First-principles data

Formula, Space group, Method, Result
Mg4RhPd3, "R-3m, No. 166", r²SCAN, mean interband ε2 from 800 to 2500 nm 32
Y2MnHfO6, "P21/c, No. 14", HSE, sizes of the largest moments within atomic spheres (Mn) 4.20 μB
NiMnF6, "R-3, No. 148", HSE, calculated least direct gap 4.30 eV
Sc2AuGe2, "P4/mbm, No. 127", r²SCAN, calculated band gap with spin-orbit coupling 0.00 eV
InVTe2O8, P21/c, r2SCAN+rVV10, "electrons per atom (filled shells, Te 5s) 1.4; band centre from the valence band top (filled shells, Te 5s) -7.91 eV; electrons per atom (filled shells, Te 5p) 1.8; band centre from the valence band top (filled shells, Te 5p) -4.14 eV; electrons per atom (filled shells, O 2p) 4.9; band centre from the valence band top (filled shells, O 2p) -2.47 eV"
CaCrIn5, "P4/mmm, No. 123", r²SCAN, interband ε2 (0.5 eV) 67; interband ε2 (0.75 eV) 63; interband ε2 (1 eV) 56; interband ε2 (1.25 eV) 39; interband ε2 (1.5 eV) 31; interband ε2 (2 eV) 24
Tl2LaCu3F12, P-1, r2SCAN+U, calculated band gap 0.88 eV
SrCaMg, "I4mm, No. 107", r²SCAN, field gradient Vzz (Sr) -1.38 ×10²¹ V/m²; field gradient's asymmetry (Sr) 0.00; quadrupole coupling size (Sr) 10.2 MHz; highest NQR line (Sr) 1.70 MHz; field gradient Vzz (Ca) 0.45 ×10²¹ V/m²; field gradient's asymmetry (Ca) 0.00